r2SCAN gives Fe2CoSi [P4/nmm] a ΔEf of -0.33 eV atom⁻¹.
r2SCAN gives AlTlO2 [Fd-3m] a ΔEf of -2.27 eV atom⁻¹.
r2SCAN gives Ti3CrO8 [Cmmm] a ΔEf of -2.99 eV atom⁻¹.
r2SCAN gives BeEu2Si3 [P6/mmm] a ΔEf of -0.58 eV atom⁻¹.
r2SCAN predicts that BaHfP2O8 [C2/m] has a ΔEf of -3.10 eV atom⁻¹.
r2SCAN+rVV10 gives Fr4SnPo2Se [Cm] a ΔEf of -0.94 eV atom⁻¹.
r2SCAN predicts that LuOsIrB2 [C2/c] has a ΔEf of -0.66 eV atom⁻¹.
r2SCAN predicts that UTh4C5 [I4/m] has a ΔEf of -0.39 eV atom⁻¹.
r2SCAN+U predicts that MnCa2O3 [Immm] has a ΔEf of -2.83 eV atom⁻¹.
r2SCAN predicts that Be4CrTi [P-3m1] has a ΔEf of -0.22 eV atom⁻¹.
r2SCAN+D4 predicts that PNH3Br3 [P-1] has a ΔEf of -0.42 eV atom⁻¹.
r2SCAN gives BaPtO3 [P63/mmc] a ΔEf of -1.70 eV atom⁻¹.
When AgI (phase not stated) is measured, the formation enthalpy is -62.38 kJ/mol (298 K). r2SCAN gives silver(I) iodide (AgI) [P321] a ΔEf of -0.25 eV atom⁻¹.
r2SCAN predicts that Ni8LaCaC2 [P6/mmm] has a ΔEf of -0.19 eV atom⁻¹.
r2SCAN gives IrOsRu2 [Pmm2] a ΔEf of -0.04 eV atom⁻¹.
r2SCAN gives Nb3Ir [Pm-3n] a ΔEf of -0.49 eV atom⁻¹.
r2SCAN+D4 predicts that Hg3SO4 [C2/m] has a ΔEf of -0.90 eV atom⁻¹.
As measured, CrN (Fm-3m) has a formation enthalpy of -123.1 kJ/mol (298 K). PBE predicts that orthorhombic chromium mononitride [Pmmn] has a ΔEf of -0.47 eV atom⁻¹.
r2SCAN+U+rVV10 predicts that MoLiCs2Cl6 [Imm2] has a ΔEf of -1.91 eV atom⁻¹.
PBE gives IrLaB [P213] a ΔEf of -0.54 eV atom⁻¹.
r2SCAN gives CoK2H6 [I4/mmm] a ΔEf of -0.16 eV atom⁻¹.
PBE gives U2Li3N5 [Cmmm] a ΔEf of -1.11 eV atom⁻¹.
r2SCAN+U predicts that CrUO6 [C2/c] has a ΔEf of -2.46 eV atom⁻¹.
r2SCAN predicts that sodium aluminium sulfate (NaAl(SO4)2) [C2] has a ΔEf of -1.93 eV atom⁻¹.